Calculated properties

Calculations on cesium sodium iridium hydride (Cs2NaIrH6) (#164) with r2SCAN shifted to the HSE06 gap yield an index of refraction at 589 nm for light polarized perpendicular to the c-axis of 1.79 and a real part of the refractive index for E ∥ c at 589 nm of 1.77.
With r2SCAN, we obtain for the Sc-Ni-Sn compound Sc2Ni2Sn (#127) a smallest nickel–nickel separation d_min of 2.48 Å, a nearest-neighbour Sc–Ni distance of 2.67 Å and a nearest-neighbour Ni–Sn distance of 2.80 Å.
Calculations on MnPdS4 (Imma) with HSE06 yield a theoretical energy gap of 0.62 eV.
With r2SCAN+rVV10, we obtain for Cl1 I7 Nb3 (#156) a magnetic moment of 0.00 μB per atom.
Calculations on GaSnBrCl4 (C2/m) with r2SCAN+rVV10 yield an electron effective mass along b of 0.35 mₑ, an electron effective mass at 17° from the normal to the ab plane of 2.2 mₑ and an effective electron mass at 17° to the a direction of 6.6 mₑ.
Calculations on strontium manganese ruthenium oxide (Sr4MnRuO8) (#123) with HSE06 yield a theoretical energy gap of 0.00 eV.
With r2SCAN, we obtain for KH4Cl5 (I41/a) an E(VB) − E(VB−1) of 0.00 eV.
With r2SCAN shifted to the HSE06 gap, we obtain for YGeS3 (P21/c) a RI at 589 nm (vibration direction 21° from a) of 2.69, a refractive index for 589 nm light polarised parallel to the b-axis of 2.71 and a n(589 nm) at 12° from c of 2.72.
With HSE06, we obtain for PtBeSi (Pnma) a theoretical energy gap of 0.00 eV.
With r2SCAN, we obtain for PrPS (Pnma) an elastic tensor component C44 of 38.2 GPa, an elastic tensor component C55 of 37.5 GPa and an elastic tensor component C66 of 43.4 GPa.
With r2SCAN, we obtain for the Y-Ni-Pt compound Y3NiPt8 (#8) an E_form of -0.92 eV atom⁻¹.
With r2SCAN+U+rVV10, we obtain for sodium mercury chromium chloride (NaHgCrCl6) (#163) a valence-band separation Ev1 − Ev2 within the VBM spin channel of 0.00 eV.